DFT results

triclinic C$_{13}$H$_{16}$Ru in P-1, triclinic was studied in r²SCAN+rVV10 shifted to the HSE06 gap, where its lowest photon energy with direct absorption coefficient α$_{dir}$ ≥ 1 μm⁻¹ equals 4.26 eV, its calculated absorption edge offset above E$_g$ equals 0.07 eV, its lowest photon energy with direct absorption coefficient α$_{dir}$ ≥ 10 μm⁻¹ equals 4.64 eV, its direct absorption coefficient at 589 nm equals 0.00 per μm and its ideal PCE at 0.5 μm absorber thickness (direct transitions only) equals 0.0 %.
Within r²SCAN+rVV10 shifted to the HSE06 gap, triclinic C$_{10}$H$_{12}$CdN$_4$O$_4$ in P-1, triclinic is found to have a lowest photon energy with direct absorption coefficient α$_{dir}$ ≥ 1 μm⁻¹ of 5.00 eV, a calculated absorption edge offset above E$_g$ of 0.06 eV, a lowest photon energy with direct absorption coefficient α$_{dir}$ ≥ 10 μm⁻¹ of 5.52 eV, a direct absorption coefficient at 589 nm of 0.00 per μm and an ideal PCE at 0.5 μm absorber thickness (direct transitions only) of 0.0 %.
orthorhombic FrCdAuS$_2$ in Cmme, orthorhombic was studied in r²SCAN+rVV10 shifted to the HSE06 gap, where its lowest photon energy with direct absorption coefficient α$_{dir}$ ≥ 1 μm⁻¹ equals 3.35 eV, its calculated absorption edge offset above E$_g$ equals 0.40 eV, its lowest photon energy with direct absorption coefficient α$_{dir}$ ≥ 10 μm⁻¹ equals 3.90 eV, its direct absorption coefficient at 589 nm equals 0.00 per μm and its ideal PCE at 0.5 μm absorber thickness (direct transitions only) equals 1.8 %.
monoclinic Hg$_3$VSe$_2$F$_6$ in C2/m, monoclinic was studied in r²SCAN+U+rVV10 shifted to the HSE06 gap, where its lowest photon energy with direct absorption coefficient α$_{dir}$ ≥ 1 μm⁻¹ equals 4.60 eV, its calculated absorption edge offset above E$_g$ equals 1.41 eV, its lowest photon energy with direct absorption coefficient α$_{dir}$ ≥ 10 μm⁻¹ equals 5.04 eV, its direct absorption coefficient at 589 nm equals 0.00 per μm and its ideal PCE at 0.5 μm absorber thickness (direct transitions only) equals 0.6 %.
Within r²SCAN shifted to the HSE06 gap, monoclinic copper pyrovanadate in C2/m, monoclinic is found to have a lowest photon energy with direct absorption coefficient α$_{dir}$ ≥ 1 μm⁻¹ of 3.53 eV, a calculated absorption edge offset above E$_g$ of 0.10 eV, a lowest photon energy with direct absorption coefficient α$_{dir}$ ≥ 10 μm⁻¹ of 3.55 eV, a direct absorption coefficient at 589 nm of 0.00 per μm and an ideal PCE at 0.5 μm absorber thickness (direct transitions only) of 1.1 %.
Cs3Mo2O6F3 in P63/mmc was studied in r²SCAN shifted to the HSE06 gap, where its lowest photon energy with direct absorption coefficient α$_{dir}$ ≥ 1 μm⁻¹ equals 5.87 eV, its calculated absorption edge offset above E$_g$ equals 0.16 eV, its lowest photon energy with direct absorption coefficient α$_{dir}$ ≥ 10 μm⁻¹ equals 5.91 eV, its direct absorption coefficient at 589 nm equals 0.00 per μm and its ideal PCE at 0.5 μm absorber thickness (direct transitions only) equals 0.0 %.
Within r²SCAN+U shifted to the HSE06 gap, orthorhombic Na$_2$GaVF$_8$ in Cmmm, orthorhombic is found to have a lowest photon energy with direct absorption coefficient α$_{dir}$ ≥ 1 μm⁻¹ of 6.93 eV, a calculated absorption edge offset above E$_g$ of 3.30 eV, a lowest photon energy with direct absorption coefficient α$_{dir}$ ≥ 10 μm⁻¹ of 7.20 eV, a direct absorption coefficient at 589 nm of 0.00 per μm and an ideal PCE at 0.5 μm absorber thickness (direct transitions only) of 0.0 %.
KPb2SbCl8 in P2/m was studied in r²SCAN+rVV10 shifted to the HSE06 gap, where its lowest photon energy with direct absorption coefficient α$_{dir}$ ≥ 1 μm⁻¹ equals 3.51 eV, its calculated absorption edge offset above E$_g$ equals 0.41 eV, its lowest photon energy with direct absorption coefficient α$_{dir}$ ≥ 10 μm⁻¹ equals 3.62 eV, its direct absorption coefficient at 589 nm equals 0.00 per μm and its ideal PCE at 0.5 μm absorber thickness (direct transitions only) equals 1.0 %.
tetragonal Fr$_3$Ca$_2$I$_2$Cl$_5$ in I4/mmm, tetragonal was studied in r²SCAN+rVV10 shifted to the HSE06 gap, where its lowest photon energy with direct absorption coefficient α$_{dir}$ ≥ 1 μm⁻¹ equals 5.36 eV, its calculated absorption edge offset above E$_g$ equals 0.06 eV, its lowest photon energy with direct absorption coefficient α$_{dir}$ ≥ 10 μm⁻¹ equals 5.93 eV, its direct absorption coefficient at 589 nm equals 0.00 per μm and its ideal PCE at 0.5 μm absorber thickness (direct transitions only) equals 0.0 %.
Within r²SCAN+rVV10 shifted to the HSE06 gap, alpha-NaOH in Cmcm is found to have a lowest photon energy with direct absorption coefficient α$_{dir}$ ≥ 1 μm⁻¹ of 4.94 eV, a calculated absorption edge offset above E$_g$ of 0.03 eV, a lowest photon energy with direct absorption coefficient α$_{dir}$ ≥ 10 μm⁻¹ of 5.74 eV, a direct absorption coefficient at 589 nm of 0.00 per μm and an ideal PCE at 0.5 μm absorber thickness (direct transitions only) of 0.0 %.
SrPbBr2F2 in P4mm was studied in r²SCAN shifted to the HSE06 gap+SOC, where its lowest photon energy with direct absorption coefficient α$_{dir}$ ≥ 1 μm⁻¹ equals 3.89 eV, its calculated absorption edge offset above E$_g$ equals 0.07 eV, its lowest photon energy with direct absorption coefficient α$_{dir}$ ≥ 10 μm⁻¹ equals 4.30 eV, its direct absorption coefficient at 589 nm equals 0.00 per μm and its ideal PCE at 0.5 μm absorber thickness (direct transitions only) equals 0.1 %.
monoclinic CuZnBr$_3$ in C2/m, monoclinic was studied in r²SCAN+rVV10 shifted to the HSE06 gap, where its lowest photon energy with direct absorption coefficient α$_{dir}$ ≥ 1 μm⁻¹ equals 3.24 eV, its calculated absorption edge offset above E$_g$ equals 0.31 eV, its lowest photon energy with direct absorption coefficient α$_{dir}$ ≥ 10 μm⁻¹ equals 4.87 eV, its direct absorption coefficient at 589 nm equals 0.00 per μm and its ideal PCE at 0.5 μm absorber thickness (direct transitions only) equals 2.4 %.
Within r²SCAN+rVV10 shifted to the HSE06 gap, C12H11ClN2O in P21 is found to have a lowest photon energy with direct absorption coefficient α$_{dir}$ ≥ 1 μm⁻¹ of 4.22 eV, a calculated absorption edge offset above E$_g$ of 0.01 eV, a lowest photon energy with direct absorption coefficient α$_{dir}$ ≥ 10 μm⁻¹ of 4.26 eV, a direct absorption coefficient at 589 nm of 0.00 per μm and an ideal PCE at 0.5 μm absorber thickness (direct transitions only) of 0.0 %.
Within r²SCAN shifted to the HSE06 gap, Sr2CaMoO6 in Pmmn is found to have a lowest photon energy with direct absorption coefficient α$_{dir}$ ≥ 1 μm⁻¹ of 3.66 eV, a calculated absorption edge offset above E$_g$ of 0.27 eV, a lowest photon energy with direct absorption coefficient α$_{dir}$ ≥ 10 μm⁻¹ of 4.10 eV, a direct absorption coefficient at 589 nm of 0.00 per μm and an ideal PCE at 0.5 μm absorber thickness (direct transitions only) of 0.7 %.
trigonal Ac$_4$O$_2$S$_3$F$_2$ in P-3m1, trigonal was studied in r²SCAN shifted to the HSE06 gap, where its lowest photon energy with direct absorption coefficient α$_{dir}$ ≥ 1 μm⁻¹ equals 3.97 eV, its calculated absorption edge offset above E$_g$ equals 0.06 eV, its lowest photon energy with direct absorption coefficient α$_{dir}$ ≥ 10 μm⁻¹ equals 4.79 eV, its direct absorption coefficient at 589 nm equals 0.00 per μm and its ideal PCE at 0.5 μm absorber thickness (direct transitions only) equals 0.0 %.
triclinic C$_{11}$H$_{13}$Cl$_2$N$_3$OPt in P-1, triclinic was studied in r²SCAN+rVV10 shifted to the HSE06 gap, where its lowest photon energy with direct absorption coefficient α$_{dir}$ ≥ 1 μm⁻¹ equals 3.42 eV, its calculated absorption edge offset above E$_g$ equals 0.02 eV, its lowest photon energy with direct absorption coefficient α$_{dir}$ ≥ 10 μm⁻¹ equals 3.77 eV, its direct absorption coefficient at 589 nm equals 0.00 per μm and its ideal PCE at 0.5 μm absorber thickness (direct transitions only) equals 1.5 %.
Within r²SCAN shifted to the HSE06 gap, NaCaHCl2 in P4/nmm is found to have a lowest photon energy with direct absorption coefficient α$_{dir}$ ≥ 1 μm⁻¹ of 5.28 eV, a calculated absorption edge offset above E$_g$ of 0.00 eV, a lowest photon energy with direct absorption coefficient α$_{dir}$ ≥ 10 μm⁻¹ of 6.21 eV, a direct absorption coefficient at 589 nm of 0.00 per μm and an ideal PCE at 0.5 μm absorber thickness (direct transitions only) of 0.0 %.
Within r²SCAN shifted to the HSE06 gap, orthorhombic Li$_3$TcO$_4$ in Pmmn, orthorhombic is found to have a lowest photon energy with direct absorption coefficient α$_{dir}$ ≥ 1 μm⁻¹ of 3.11 eV, a calculated absorption edge offset above E$_g$ of 0.11 eV, a lowest photon energy with direct absorption coefficient α$_{dir}$ ≥ 10 μm⁻¹ of 3.27 eV, a direct absorption coefficient at 589 nm of 0.00 per μm and an ideal PCE at 0.5 μm absorber thickness (direct transitions only) of 3.2 %.
Within r²SCAN shifted to the HSE06 gap, trigonal NaTlReF$_6$ in P-31c, trigonal is found to have a lowest photon energy with direct absorption coefficient α$_{dir}$ ≥ 1 μm⁻¹ of 4.16 eV, a calculated absorption edge offset above E$_g$ of 0.02 eV, a lowest photon energy with direct absorption coefficient α$_{dir}$ ≥ 10 μm⁻¹ of 6.62 eV, a direct absorption coefficient at 589 nm of 0.00 per μm and an ideal PCE at 0.5 μm absorber thickness (direct transitions only) of 0.0 %.
Within r²SCAN shifted to the HSE06 gap, triclinic Nd$_4$PdO$_7$ in P-1, triclinic (remark: 4f levels left out) is found to have a lowest photon energy with direct absorption coefficient α$_{dir}$ ≥ 1 μm⁻¹ of 2.85 eV, a calculated absorption edge offset above E$_g$ of 0.18 eV, a lowest photon energy with direct absorption coefficient α$_{dir}$ ≥ 10 μm⁻¹ of 4.20 eV, a direct absorption coefficient at 589 nm of 0.00 per μm and an ideal PCE at 0.5 μm absorber thickness (direct transitions only) of 6.1 %.
Within r²SCAN+rVV10 shifted to the HSE06 gap, triclinic C$_{16}$H$_{26}$Cu$_2$N$_4$O$_{12}$ in P-1, triclinic is found to have a lowest photon energy with direct absorption coefficient α$_{dir}$ ≥ 1 μm⁻¹ of 4.18 eV, a calculated absorption edge offset above E$_g$ of 0.60 eV, a lowest photon energy with direct absorption coefficient α$_{dir}$ ≥ 10 μm⁻¹ of 4.84 eV, a direct absorption coefficient at 589 nm of 0.00 per μm and an ideal PCE at 0.5 μm absorber thickness (direct transitions only) of 0.0 %.
Within r²SCAN shifted to the HSE06 gap, ThPa2O7 in R-3m is found to have a lowest photon energy with direct absorption coefficient α$_{dir}$ ≥ 1 μm⁻¹ of 4.69 eV, a calculated absorption edge offset above E$_g$ of 0.08 eV, a lowest photon energy with direct absorption coefficient α$_{dir}$ ≥ 10 μm⁻¹ of 4.72 eV, a direct absorption coefficient at 589 nm of 0.00 per μm and an ideal PCE at 0.5 μm absorber thickness (direct transitions only) of 0.0 %.
Within r²SCAN shifted to the HSE06 gap+SOC, trigonal BiZrNbO$_6$ in P-31c, trigonal is found to have a lowest photon energy with direct absorption coefficient α$_{dir}$ ≥ 1 μm⁻¹ of 3.10 eV, a calculated absorption edge offset above E$_g$ of 0.39 eV, a lowest photon energy with direct absorption coefficient α$_{dir}$ ≥ 10 μm⁻¹ of 3.84 eV, a direct absorption coefficient at 589 nm of 0.00 per μm and an ideal PCE at 0.5 μm absorber thickness (direct transitions only) of 3.3 %.
Within r²SCAN+rVV10 shifted to the HSE06 gap, SrTeO3 in R-3 is found to have a lowest photon energy with direct absorption coefficient α$_{dir}$ ≥ 1 μm⁻¹ of 5.12 eV, a calculated absorption edge offset above E$_g$ of 0.40 eV, a lowest photon energy with direct absorption coefficient α$_{dir}$ ≥ 10 μm⁻¹ of 5.38 eV, a direct absorption coefficient at 589 nm of 0.00 per μm and an ideal PCE at 0.5 μm absorber thickness (direct transitions only) of 0.0 %.
rhombohedral SrCo(SeO$_4$)$_2$ in R-3, rhombohedral was studied in r²SCAN+U shifted to the HSE06 gap, where its lowest photon energy with direct absorption coefficient α$_{dir}$ ≥ 1 μm⁻¹ equals 4.88 eV, its calculated absorption edge offset above E$_g$ equals 0.67 eV, its lowest photon energy with direct absorption coefficient α$_{dir}$ ≥ 10 μm⁻¹ equals 5.78 eV, its direct absorption coefficient at 589 nm equals 0.00 per μm and its ideal PCE at 0.5 μm absorber thickness (direct transitions only) equals 0.0 %.
Within r²SCAN+rVV10 shifted to the HSE06 gap, triclinic C$_{10}$H$_{12}$ClNO$_3$S in P-1, triclinic is found to have a lowest photon energy with direct absorption coefficient α$_{dir}$ ≥ 1 μm⁻¹ of 4.84 eV, a calculated absorption edge offset above E$_g$ of 0.04 eV, a lowest photon energy with direct absorption coefficient α$_{dir}$ ≥ 10 μm⁻¹ of 4.86 eV, a direct absorption coefficient at 589 nm of 0.00 per μm and an ideal PCE at 0.5 μm absorber thickness (direct transitions only) of 0.0 %.
triclinic C$_{32}$H$_{30}$Fe$_2$N$_4$O$_2$ in P-1, triclinic was studied in r²SCAN+rVV10 shifted to the HSE06 gap, where its lowest photon energy with direct absorption coefficient α$_{dir}$ ≥ 1 μm⁻¹ equals 4.00 eV, its calculated absorption edge offset above E$_g$ equals 0.02 eV, its lowest photon energy with direct absorption coefficient α$_{dir}$ ≥ 10 μm⁻¹ equals 4.02 eV, its direct absorption coefficient at 589 nm equals 0.00 per μm and its ideal PCE at 0.5 μm absorber thickness (direct transitions only) equals 0.0 %.
Within r²SCAN shifted to the HSE06 gap, monoclinic CsP$_2$AtO$_8$ in C2/m, monoclinic is found to have a lowest photon energy with direct absorption coefficient α$_{dir}$ ≥ 1 μm⁻¹ of 4.56 eV, a calculated absorption edge offset above E$_g$ of 0.13 eV, a lowest photon energy with direct absorption coefficient α$_{dir}$ ≥ 10 μm⁻¹ of 4.74 eV, a direct absorption coefficient at 589 nm of 0.00 per μm and an ideal PCE at 0.5 μm absorber thickness (direct transitions only) of 0.0 %.
orthorhombic Li$_2$CaTa$_2$O$_7$ in Cmcm, orthorhombic was studied in r²SCAN shifted to the HSE06 gap, where its lowest photon energy with direct absorption coefficient α$_{dir}$ ≥ 1 μm⁻¹ equals 4.52 eV, its calculated absorption edge offset above E$_g$ equals 0.38 eV, its lowest photon energy with direct absorption coefficient α$_{dir}$ ≥ 10 μm⁻¹ equals 5.29 eV, its direct absorption coefficient at 589 nm equals 0.00 per μm and its ideal PCE at 0.5 μm absorber thickness (direct transitions only) equals 0.0 %.
Within r²SCAN+rVV10 shifted to the HSE06 gap, monoclinic C$_{10}$H$_{16}$N$_2$O$_3$S$_4$ in C2/c, monoclinic is found to have a lowest photon energy with direct absorption coefficient α$_{dir}$ ≥ 1 μm⁻¹ of 3.79 eV, a calculated absorption edge offset above E$_g$ of 0.00 eV, a lowest photon energy with direct absorption coefficient α$_{dir}$ ≥ 10 μm⁻¹ of 3.81 eV, a direct absorption coefficient at 589 nm of 0.00 per μm and an ideal PCE at 0.5 μm absorber thickness (direct transitions only) of 0.3 %.
Within r²SCAN+rVV10 shifted to the HSE06 gap, tetragonal Cs$_2$ReBr$_5$Cl in I4mm, tetragonal is found to have a lowest photon energy with direct absorption coefficient α$_{dir}$ ≥ 1 μm⁻¹ of 3.07 eV, a calculated absorption edge offset above E$_g$ of 0.27 eV, a lowest photon energy with direct absorption coefficient α$_{dir}$ ≥ 10 μm⁻¹ of 3.13 eV, a direct absorption coefficient at 589 nm of 0.00 per μm and an ideal PCE at 0.5 μm absorber thickness (direct transitions only) of 2.5 %.
Na3LiAg4F8 in C2/m was studied in r²SCAN shifted to the HSE06 gap, where its lowest photon energy with direct absorption coefficient α$_{dir}$ ≥ 1 μm⁻¹ equals 3.91 eV, its calculated absorption edge offset above E$_g$ equals 0.69 eV, its lowest photon energy with direct absorption coefficient α$_{dir}$ ≥ 10 μm⁻¹ equals 5.60 eV, its direct absorption coefficient at 589 nm equals 0.00 per μm and its ideal PCE at 0.5 μm absorber thickness (direct transitions only) equals 0.4 %.